Calculated properties

AgF$_{8}$Na$_{2}$Ti in Cmmm | r²SCAN | per-atom electron population of the occupied Ag(4d) states 9.3 | Ag 4d-band center vs. VBM (occupied states) -2.15 eV | per-atom electron population of the occupied Ti(3d) states 1.7 | Ti 3d-band center vs. VBM (occupied states) -4.33 eV | per-atom electron population of the occupied F(2p) states 5.6 | F 2p-band center vs. VBM (occupied states) -2.90 eV